Simulation summary

Bi1 Ca3 O6 (R-3); r²SCAN; C11 141 GPa; C12 75.4 GPa; C13 76.9 GPa; C33 129 GPa; C44 15.8 GPa; C14 6.7 GPa
Fe1 Ni5 (C2/m); r²SCAN; C44 90.8 GPa; C55 91.2 GPa; C66 115 GPa; C15 41.8 GPa; C25 -43.5 GPa; C35 3.4 GPa
TlSe-type InGaSe2 (I4/mcm); r2SCAN+rVV10; C11 67.2 GPa; C12 24.6 GPa; C13 14.9 GPa; C33 92.9 GPa; C44 27.0 GPa; C66 19.3 GPa
CaCuV2O7 (P2/c); r²SCAN; C11 106 GPa; C12 41.2 GPa; C13 38.1 GPa; C22 152 GPa; C23 91.2 GPa; C33 167 GPa
α-LiGaO2 (R-3m); r²SCAN; C11 361 GPa; C12 104 GPa; C13 41.4 GPa; C33 226 GPa; C44 56.1 GPa; C14 -26.1 GPa
Cu4 Ga1 Ni1 (C2/m); r²SCAN; C44 83.4 GPa; C55 51.7 GPa; C66 79.6 GPa; C15 35.7 GPa; C25 1.7 GPa; C35 -43.9 GPa
V6AuAl5 (Immm); r²SCAN; C44 149 GPa; C55 114 GPa; C66 87.2 GPa
C1 Ir2 Si2 Y2 (C2/m); r²SCAN; C44 114 GPa; C55 76.1 GPa; C66 79.5 GPa; C15 8.2 GPa; C25 2.8 GPa; C35 -1.5 GPa
Pt1 S2 (R-3m); r2SCAN+rVV10 (remark: elastically unstable); C11 157 GPa; C12 46.1 GPa; C13 8.3 GPa; C33 24.1 GPa; C44 -5.2 GPa; C14 1.1 GPa
Pd5SnTe (P4/mmm); r²SCAN; C11 174 GPa; C12 100 GPa; C13 130 GPa; C33 152 GPa; C44 54.5 GPa; C66 9.0 GPa
Ag1 Li2 Sn1 (Fm-3m); r²SCAN; C11 51.2 GPa; C12 43.2 GPa; C44 45.3 GPa
SrBi4Ti4O15 (Cmc21); r²SCAN; C11 138 GPa; C12 73.0 GPa; C13 47.4 GPa; C22 223 GPa; C23 17.9 GPa; C33 162 GPa
As1 Mo1 O6 Rb1 (Fddd); r²SCAN; C11 55.5 GPa; C12 20.0 GPa; C13 43.2 GPa; C22 54.8 GPa; C23 26.0 GPa; C33 95.4 GPa
Ca2 O4 Pt1 (Pbam); r²SCAN; C44 57.0 GPa; C55 64.3 GPa; C66 60.8 GPa
C2 Ce1 Co1 (Cc); r²SCAN; C46 6.3 GPa
Ir1 Sn1 Te1 (P21); r²SCAN; C11 202 GPa; C12 69.3 GPa; C13 64.7 GPa; C22 253 GPa; C23 61.2 GPa; C33 211 GPa
Co1 Ge2 Mn2 Rh1 Ti2 (P-4m2); r²SCAN; C11 389 GPa; C12 134 GPa; C13 142 GPa; C33 386 GPa; C44 128 GPa; C66 122 GPa
Bi1 Ca2 La1 O6 (P21/c); r²SCAN; C46 0.8 GPa
As3 Ga1 Pd4 Sr2 (P-4m2); r²SCAN; C11 134 GPa; C12 55.4 GPa; C13 83.9 GPa; C33 133 GPa; C44 37.6 GPa; C66 23.6 GPa
Al1 O6 Sr2 V1 (Fm-3m); r²SCAN; C11 317 GPa; C12 128 GPa; C44 150 GPa
K1 Pr1 Te4 (P4/nbm); r2SCAN+rVV10; C11 63.1 GPa; C12 35.4 GPa; C13 13.0 GPa; C33 35.5 GPa; C44 14.3 GPa; C66 40.1 GPa
Pd6 Pt2 Sn1 (C2/m); r²SCAN; C44 62.1 GPa; C55 84.3 GPa; C66 78.4 GPa; C15 -2.1 GPa; C25 -0.4 GPa; C35 1.2 GPa
C11H11N5O4 (P-1); r2SCAN+rVV10; C44 8.3 GPa; C55 10.9 GPa; C66 12.6 GPa; C14 3.3 GPa; C15 5.6 GPa; C16 4.1 GPa
Al1 Hf1 Ir1 (Pnma); r²SCAN; C44 80.3 GPa; C55 8.0 GPa; C66 65.3 GPa
Al1 Lu1 O3 (Imma); r²SCAN; C44 121 GPa; C55 71.9 GPa; C66 96.5 GPa
Ir1 La6 O12 (R-3); r²SCAN; C11 199 GPa; C12 104 GPa; C13 88.8 GPa; C33 207 GPa; C44 53.0 GPa; C14 0.9 GPa
MoP4O12 (P-1); r2SCAN+U; C45 1.3 GPa; C46 20.1 GPa; C56 -14.9 GPa
Sr2Pt4InGa3 (P-4m2); r²SCAN; C11 134 GPa; C12 67.6 GPa; C13 96.1 GPa; C33 134 GPa; C44 30.6 GPa; C66 1.5 GPa
Hf4 Sc1 Zn5 (P4/mmm); r²SCAN; C11 148 GPa; C12 98.4 GPa; C13 98.5 GPa; C33 148 GPa; C44 85.6 GPa; C66 86.4 GPa
Al1 La1 Mg1 Zn2 (I-4m2); r²SCAN; C11 130 GPa; C12 24.8 GPa; C13 45.3 GPa; C33 107 GPa; C44 53.1 GPa; C66 43.7 GPa
PtZnGe (F-43m); r²SCAN; C11 146 GPa; C12 126 GPa; C44 22.2 GPa
Mo1 Nb1 Si4 (P2); r²SCAN; C11 403 GPa; C12 102 GPa; C13 71.7 GPa; C22 461 GPa; C23 110 GPa; C33 385 GPa